formula; symmetry; method; formation energy [eV/atom]; measured
CuAu-ordered InGaP2; P-4m2; r²SCAN; -0.42; -
Rh₂H; R3̄m, No. 166; r²SCAN; 0.06; -
PtBe₂; Fddd, No. 70; r²SCAN; -0.66; -
PbSi; F4̄3m, No. 216; r²SCAN; 0.41; -
Ti₂B₂C; Cmcm, No. 63; r²SCAN; -0.87; -
BeAl₂HfN₄; Pc, No. 7; r²SCAN; -1.50; -
Sc3Sb2Te; Cmcm; r²SCAN; -1.23; -
SrCaTa₃NbSi₈O₂₈; P1, No. 1; r²SCAN; -3.08; -
NaMg₂Bi₂; P3̄m1, No. 164; r2SCAN+rVV10; -0.32; -
Ba₂MgPd₆; Fm3̄m, No. 225; r²SCAN; -0.44; -
WN₂; Fd3̄m, No. 227; HSE06; -0.15; -
LiNb₂Pd; P4/nmm, No. 129; r²SCAN; -0.20; -
Mg2IrSn; P63/mmc; r²SCAN; -0.45; -
FeCoBe; I4mm, No. 107; r²SCAN; -0.10; -
TiNb2S6; P-3m1; vdW-DF3-opt2; -1.23; -
BaCa₂; P3̄m1, No. 164; r²SCAN; 0.04; -
NbO₂; P2₁/c, No. 14; r2SCAN+rVV10; -2.82; NbO2 (I41/a): formation enthalpy -799.3 kJ/mol (298 K)
CaLaNb₂O₃N₃; Pm, No. 6; HSE06; -2.16; -
Sc2NbB4; Imm2; r2SCAN+rVV10; -0.76; -
infinite-layer SrCuO₂; P4/mmm, No. 123; r2SCAN+U; -1.98; -
Ta₂N; P3̄m1, No. 164; r²SCAN; -0.91; Ta2N (phase not stated): formation enthalpy -65 kcal/mol (298 K)
La14Ti12O45; P1; r2SCANh; -3.65; -
HgNbHS2; P-6m2; r2SCAN+rVV10; -0.78; -
RhH₃; P3̄m1, No. 164; r2SCAN+rVV10; 0.09; -
Ba₂Sr(BO₃)₂; C2/c, No. 15; r2SCAN0; -3.08; -
Mg2SeS; R3m; r²SCAN; -1.55; -
Na6CaLaTe2; P4/nmm; r²SCAN; -0.69; -
Zn₂BeSe₂Br₂; P4̄m2, No. 115; HSE06; -0.95; -
PtSi₂O₅; Pnma, No. 62; HSE06; -2.15; -
Zr3RuC; P4/mmm; PBEsol; -0.59; -
SrSnSe2; P4/mmm; r²SCAN; -1.39; -
CaSnGe₂Se₄; P4̄m2, No. 115; r2SCAN+rVV10; -0.76; -